Calculated properties

- InCu<sub>2</sub>Dy<sub>2</sub> in P4/mbm, #127: DFT (r2SCAN) spectral position of the reflectivity minimum 530 nm, R<sub>min</sub> at the reflectivity dip 43 %
- HfSrAs<sub>2</sub> in R-3m, #166: hybrid DFT (HSE06) bandgap calculated with spin–orbit coupling (SOC) 0.00 eV
- C5H5Br2N in Pca21: r2SCAN+rVV10 m<sub>e</sub>* along c 3.0 mₑ, m<sub>e</sub>*[010] 18 mₑ, effective electron mass in the a direction 27 mₑ
- CuSrF<sub>4</sub> in I4<sub>1</sub>/a, #88: DFT (r2SCAN) first-order pressure coefficient of the electronic gap 66.0 meV/GPa, calculated volume deformation potential of the band gap a<sub>V</sub> -3.79 eV, calculated change in the smallest direct energy gap per unit volumetric strain -3.71 eV, log-log slope of magnetic moment versus volume -0.11, incompressibility K 57.5 GPa
- Pd<sub>6</sub>BiO<sub>8</sub> in Fm-3m, #225: DFT (r2SCAN) average Bader charge of Bi 2.11 e, average Bader charge of Pd 0.94 e, average Bader charge of O -0.97 e
- YAlO3 in Imma: DFT (r2SCAN) shear modulus G 107 GPa, elastic modulus 274 GPa, Poisson ratio (ν) 0.28, calculated density 5.38 g/cc, incompressibility K 205 GPa, A<sub>U</sub> 0.55 [experimental value: YAlO3 (Pnma): bulk modulus = 192 GPa; YAlO3 (perovskite, Pnma): density = 5.35 g/cm³ (from unit-cell volume)]
- C₉H₇AgN₂ in P2₁: r2SCAN+rVV10 electron effective mass for density of states calculations 2.3 mₑ, N<sub>c</sub> at 300 K 8.5e+19 cm⁻³, energy separation between the two lowest conduction bands 0.09 eV, effective hole mass 13 mₑ, m*<sub>DOS</sub>,h 8.9 mₑ, 300 K effective density of valence-band states N<sub>V</sub> 6.7e+20 cm⁻³
- Cu<sub>3</sub>GeSe<sub>2</sub>S<sub>2</sub> in Fmm2, #42: DFT (r2SCAN) stiffness matrix element C<sub>44</sub> 42.2 GPa, stiffness matrix element C<sub>55</sub> 42.1 GPa, stiffness matrix element C<sub>66</sub> 17.6 GPa
- Ag<sub>2</sub>NaPS<sub>4</sub> in I-42m, #121: DFT (r2SCAN) m<sub>h</sub> (∥ ab) 1.1 mₑ, hole effective mass along the c axis 0.63 mₑ
- MnHg<sub>3</sub>O<sub>2</sub>F<sub>6</sub> in P-3m1, #164: r2SCAN+U+rVV10 energy above the convex hull 22 meV/atom, calculated density 7.02 g/cc, formation energy with SOC -1.694 eV atom⁻¹
- Sn<sub>7</sub>Ga<sub>2</sub>Ba<sub>3</sub> in P2/m, #10: DFT (r2SCAN) D(E<sub>F</sub>) 0.45 per eV per atom
- PdRh<sub>2</sub>CoLa<sub>6</sub> in R3, #146: DFT (r2SCAN) imaginary part of the interband dielectric function at 0.5 eV 57, imaginary part of the interband dielectric function at 0.75 eV 38, imaginary part of the interband dielectric function at 1 eV 36, imaginary part of the interband dielectric function at 1.25 eV 29, imaginary part of the interband dielectric function at 1.5 eV 25, imaginary part of the interband dielectric function at 2 eV 18
- KGdPo2 in R-3m: r2SCAN+rVV10 shifted to the HSE06 gap refractive index at 589 nm (E ⊥ c) 3.47, c-axis refractive index at 589 nm 2.87
- Cu<sub>4</sub>OF<sub>5</sub> in Pmn2<sub>1</sub>, #31: hybrid DFT (HSE06) max abs(m) in Cu atomic spheres 0.78 μB, max abs(m) in O atomic spheres 0.27 μB
- Zr7Pd3 in P63mc: DFT (r2SCAN) zirconium 4d occupation number per atom 3.0, DOS-weighted average of E − E<sub>F</sub> over occupied Zr 4d states -1.53 eV, palladium 4d occupation number per atom 9.1, DOS-weighted average of E − E<sub>F</sub> over occupied Pd 4d states -4.16 eV
- Al<sub>6</sub>ZnAg<sub>3</sub> in P-3m1, #164: DFT (r2SCAN) principal EFG component V<sub>zz</sub> at the Zn site -2.59 ×10²¹ V/m², EFG asymmetry parameter η at the Zn site 0.00, magnitude of C<sub>Q</sub>(Zn) 7.64 MHz, position of the highest-frequency peak in the zinc NQR spectrum 2.29 MHz